DFT results

LaRh₂As₂ (1 0 0) (space group P4/nmm, No. 129), 6.5 Å slab; r²SCAN; work function 3.94 eV
V₃S₄ (0001) (space group P6₃/m, No. 176), 4.8 Å slab; r²SCAN; work function 4.68 eV